Computed values

When an isolated slab with 12 metal-atom layers built from bulk P21/c HfO₂ in the (001) orientation (clean surface) is calculated with r2SCAN+rVV10 (remark: not checked against measurements), the spacing between cation layers 1 and 2 (counted from the surface, mean of both faces) is 2.627 Å, the spacing between cation layers 2 and 3 (counted from the surface, mean of both faces) is 2.615 Å, the spacing between cation layers 3 and 4 (counted from the surface, mean of both faces) is 2.602 Å, the spacing between cation layers 4 and 5 (counted from the surface, mean of both faces) is 2.594 Å, the spacing between cation layers 5 and 6 (counted from the surface, mean of both faces) is 2.591 Å and the spacing between cation layers 6 and 7 (counted from the surface, mean of both faces) is 2.590 Å.

When an isolated slab with 6 metal-atom layers built from bulk P21/c ZrO₂ in the (010) orientation (double-sided H₂O adsorption, 2 per side per 27 Å² cell) is calculated with r2SCAN+rVV10 (remark: not checked against measurements; sensitive to the arrangement of H), the spacing between cation layers 1 and 2 (counted from the face with the higher vacuum level) is 2.625 Å, the spacing between cation layers 2 and 3 (counted from the face with the higher vacuum level) is 2.621 Å, the spacing between cation layers 3 and 4 (counted from the face with the higher vacuum level) is 2.618 Å, the spacing between cation layers 4 and 5 (counted from the face with the higher vacuum level) is 2.619 Å and the spacing between cation layers 5 and 6 (counted from the face with the higher vacuum level) is 2.634 Å.